transition-state theory on optB88-vdW//r2SCAN+rVV10 (no better than guessing on published processes) predicts that the initial uptake of MoCl5 after the inhibitor butanal (100 Pa; a full layer wherever it stays) on Ru(0001) (clean) vs. a-SiO2 (4.1 OH nm⁻²) (precursor supplied at 10 Pa) (remark: r2SCAN+rVV10 missed its lab check on sticking probabilities; first steps on ideal surfaces, not a film's selectivity; one patch of a glass that a learned potential made; the slab has a lower form; this approach missed its lab check on selectivity; uptake on Ru(0001) is rough; uptake on SiO2 may be too low) has a log10 of the uptake selectivity for Ru(0001) over SiO2 (ratio of rates) at 250 °C of 0.0, a log10 of the uptake selectivity for Ru(0001) over SiO2 (ratio of rates) at 400 °C of 0.4 and a log10 of the uptake selectivity for Ru(0001) over SiO2 (ratio of rates) at 550 °C of 0.7.